Computed values

| Crystal | Symmetry | Case | Method | Remark | Result |
|---|---|---|---|---|---|
| Cs3CoCl5 | I4/mcm | neutral Li interstitial, 36-atom cell | BEEF-vdW | - | net spin moment of the cell 11 μB; largest spin moment on one atom 2.396 μB |
| In8PAs3Sb4 | Pmm2 | Mg substituting for In (site 8 of 8), 1 in 16 | GGA-PBEsol | doubtful | net spin moment of the cell 0.179 μB; largest spin moment on one atom 0.034 μB |
| Ta2VO6 | P42/mnm | point defect Li(V), 1 in 4 | PBEsol+SOC | not the ground state | net spin moment of the cell 7.986 μB; largest spin moment on one atom 2.167 μB; largest orbital moment on one atom, in size 0.060 μB |
| TiS3 | P21/m | Co substituting for Ti, 1 in 8 | PBEsol+SOC | doubtful: the moment doesn't fit the electron count, so bands are partly filled on this k-mesh | net spin moment of the cell 0.764 μB; largest spin moment on one atom 0.357 μB; largest orbital moment on one atom, in size 0.019 μB |
| Mg3Zn4S2Se5 | R3m | neutral point defect V(Zn) (site 1 of 4), 42-atom cell | SOGGA11 | doubtful | net spin moment of the cell 0.230 μB; largest spin moment on one atom 0.046 μB |
| NaBiTi2O6 | P4mm | Ge substituting for Bi, 1 in 4 | r²SCAN | - | net spin moment of the cell 1 μB; largest spin moment on one atom 0.199 μB |
| CaCu2O3 | Pmmn | point defect Cr(Ca), 1 in 8 | HSE06 | doubtful | net spin moment of the cell 2.174 μB |
| ZrGeO4 | C2/c | point defect Ru(Zr), 1 in 4 | GGA-PBEsol | doubtful: it relaxed to a cell whose proportions differ from the given one's by over 8% | net spin moment of the cell 1.999 μB; largest spin moment on one atom 1.434 μB |
| Cs2NaVF6 | R-3m | point defect Cr(V) (site 1 of 2), 1 in 4 | r²SCAN | - | net spin moment of the cell 9 μB; largest spin moment on one atom 2.561 μB |
| CaGeO3 perovskite | Pnma | point defect K(Ca), 25% K | GGA-PBEsol | doubtful: the moment doesn't fit the electron count, so bands are partly filled on this k-mesh | net spin moment of the cell 0.530 μB; largest spin moment on one atom 0.066 μB |
| LiCrBr4 | - | neutral point defect Cr(Li) in a sheet, 36-atom cell | LDA | - | net spin moment of the cell 23 μB; largest spin moment on one atom 3.606 μB |
| In4GaAs5 | Cm | neutral point defect V(In) (site 4 of 4), 30-atom cell | r²SCAN | doubtful | net spin moment of the cell 1.026 μB |
| chalcopyrite CdSnAs2 | - | point defect Se(Cd), 1 in 8 | r²SCAN | doubtful | net spin moment of the cell 0.000 μB; largest spin moment on one atom 0.000 μB |
| Mg8C8GeN15 | C2/m | far pair | AM05 | - | net spin moment of the cell 2 μB; largest spin moment on one atom 0.274 μB |
| CsPb2F5 | I4/mmm | neutral point defect V(F) (2-fold site), 32-atom cell | r²SCAN | - | net spin moment of the cell 1 μB |
| BaN3Cl | P21/m | neutral point defect N(Cl), 30-atom cell | HLE16 | - | net spin moment of the cell 1.997 μB; largest spin moment on one atom 1.425 μB |
| spinel Sc2ZnO4 | - | point defect In(Zn), 1 in 4 | optPBE-vdW | doubtful | net spin moment of the cell 0.170 μB; largest spin moment on one atom 0.052 μB |
| Ga3P2As | P3m1 | point defect Ge(Ga) (site 4 of 6), 1 in 18 | r²SCAN | doubtful | net spin moment of the cell 0.250 μB; largest spin moment on one atom 0.038 μB |
| InGaN2 | Cc | neutral point defect V(In) (site 1 of 2), 32-atom cell | LDA | - | net spin moment of the cell 2.957 μB; largest spin moment on one atom 0.601 μB |
| BaCaBiBr | R-3m | neutral Bi vacancy, 32-atom cell | SCAN+rVV10 | - | net spin moment of the cell 1 μB; largest spin moment on one atom 0.025 μB |
| HgZn2Se2Te | P3m1 | point defect Fe(Zn) (next to 4 Se), 1 in 8 | LDA | doubtful: the moment doesn't fit the electron count, so bands are partly filled on this k-mesh | net spin moment of the cell 4.111 μB; largest spin moment on one atom 3.507 μB |
| perovskite KNiF3 | Pm-3m | neutral point defect V(Ni), 40-atom cell | TPSS | - | net spin moment of the cell 0.001 μB; largest spin moment on one atom 1.616 μB |
| Ba2LaNbO6 | C2/m | point defect Ga(Nb), 1 in 4 | r²SCAN+rVV10 | - | net spin moment of the cell 2 μB; largest spin moment on one atom 0.301 μB |
| Bi2Sb2S3Te3 | - | neutral point defect Bi(Te) (next to 2 Bi and 1 Sb) in a sheet, 20-atom cell | optB88-vdW | doubtful | net spin moment of the cell 0.000 μB; largest spin moment on one atom 0.000 μB |